[HSE06 on r²SCAN geometries] amorphous In-Zn mixed oxide with a molar In-to-Zn ratio of 1:3, O atom (bonded to 2 In and 3 Zn; 2.70 Å from the defect) at an O vacancy (charge +2; the missing O was bonded to 2 In and 2 Zn; nearest metals In at 2.2 Å, Zn at 2.5 Å, Zn at 2.5 Å, In at 2.7 Å and In at 3.2 Å) (remark: such values missed their lab check; a learned potential made the glass): quadrupole coupling C_Q of ¹⁷O = 1.63 MHz
[r²SCAN+rVV10 with PBEsol's Born charges and ε∞] perovskite SrTiO3 with 2 Er for Ti and 1 O vacancy in 4 formula units, lowest arrangement found, stress-free, space group Pm, pseudocubic axes a ≤ b ≤ c, single domain at 0 K and fixed strain (remark: this method missed its lab check; omits the quantum motion that keeps real SrTiO3 non-polar): mean static permittivity = 21.8, static permittivity along a = 25.1, static permittivity along b = 22.3, static permittivity along c = 18.1
[scalar-relativistic r²SCAN] an isolated pair of neutral S and Nb atoms, lowest electronic state found, spin-unrestricted: net number of unpaired spins (1.1 Å apart) = 1, net number of unpaired spins (1.3 Å apart) = 3, net number of unpaired spins (1.4 Å apart) = 3, net number of unpaired spins (1.5 Å apart) = 3, net number of unpaired spins (1.6 Å apart) = 3, net number of unpaired spins (1.8 Å apart) = 3
[PBE0-D3(BJ)/SMD//B3LYP-D4] Si-N cleavage reaction in the SiN_x wet etch by aqueous H3PO4 (model cluster Si(NH2)F2-N(SiH3)2), with 3 extra explicit water molecules and 1 M etchant, via an associative route other than the lowest route identified (remark: this method missed its lab check; ωB97M-V's Si-N barriers are far below those from measured etch rates): Gibbs energy barrier at 25 °C (largest rise from the reactants or any minimum reached first) = 52.5 kJ/mol
[r2SCAN] cubic NiP2, after r2SCAN structural relaxation (remark: its Fermi surface is small, so slight doping could change this greatly; it has a gap, or nearly one, in some functional, so may be no metal): mean Fermi velocity = 2.74 ×10⁵ m/s
[r2SCAN] monoclinic Ga2O3, substitutional Be impurity at the Ga site, Ga site (4 × O, 1.84–1.87 Å), q = -1 (remark: such values missed their lab check): initial-state O 1s binding-energy shift from the perfect crystal (mean over 2 atoms 1.6 Å from the defect's centre) = -0.97 eV, initial-state O 1s binding-energy shift from the perfect crystal (one atom 1.7 Å from the defect's centre) = -1.05 eV, initial-state O 1s binding-energy shift from the perfect crystal (one atom 1.8 Å from the defect's centre) = -1.01 eV, initial-state O 1s binding-energy shift from the perfect crystal (one atom 3.3 Å from the defect's centre) = -0.37 eV, initial-state O 1s binding-energy shift from the perfect crystal (mean over 2 atoms 3.4 Å from the defect's centre, the lower in value of 2 sorts there) = -0.35 eV, initial-state O 1s binding-energy shift from the perfect crystal (one atom 3.4 Å from the defect's centre, the higher in value of 2 sorts there) = -0.30 eV
[RPBE//rev-vdW-DF2] adsorbed CoCl on Al/Co-terminated CoAl(110) (remark: the same calculation in rev-vdW-DF2 missed its lab check; the program warned about an electronic state): formation energy (against Co(s), HCl(g) and H2(g)) = -0.61 eV
[PBE0-D3(BJ)/SMD//B3LYP-D4 with 12 explicit outer waters] loss of H⁺ and H2O from [SrCl(H2O)7]⁺ to give [SrCl(OH)(H2O)5] in water (remark: the same calculation in ωB97M-V/SMD missed its lab check; the method's mean absolute error on like measurements is 2.2 log units): pKa at 25 °C = 12.5
[CCSD(T)//ωB97X-D3(BJ)] ligand redistribution GeCl4(g) + SiH2Cl2(g) → GeHCl3(g) + SiHCl3(g) (remark: not checked against measurements; its basis overbinds saddles with such heavy atoms, so the barrier is probably too low): activation enthalpy at 298 K (from separated reactants, singlet path) = 174.3 kJ/mol
[r2SCAN] amorphous 2:1:1 indium-gallium-zinc oxide, Zn atom (bonded to 4 O; 3.83 Å from the defect) at interstitial H (charge -1; as H on metal; nearest metals Zn at 1.6 Å, In at 2.0 Å, In at 2.4 Å, Zn at 2.8 Å and Ga at 3.7 Å) (remark: such values missed their lab check; a learned potential made the glass; usually not the lowest form at this charge; includes a lasting rearrangement of the glass): quadrupole coupling C_Q of ⁶⁷Zn = -23.5 MHz, field-gradient asymmetry η = 0.89
[CCSD(T)//PBE0-D3(BJ)] the gas-phase reaction Al(CH3)2Cp → Al(cyclo[CCHCHCHCH])(CH3) + CH4 (remark: the same calculation in ωB97M-V missed its lab check on main-group barriers): activation enthalpy at 298 K (one step) = 279.4 kJ/mol
[ωB97M-V//r²SCAN+rVV10] non-crystalline TiO2 with 4.1 surface OH groups per square nanometer, reaction O-H* + MoOCl4 → O-MoOCl3* + HCl, slab cell with a surface area of 1.46 nm² (remark: r2SCAN+rVV10 missed its lab check on barriers; a lower path may exist; one patch of a glass that a learned potential made): activation barrier (from the adsorbed state) = 0.77 eV, transition-state energy (relative to the separated reactants) = -0.51 eV